Calculated properties

Crystal; Symmetry; Theory; Elastic shear modulus [GPa]; Modulus of elasticity in tension [GPa]
K3Ag2; C2/c; r²SCAN; 5; 13
Zn3Sn2P4Te; F222, No. 22; r2SCAN+rVV10; 39; 98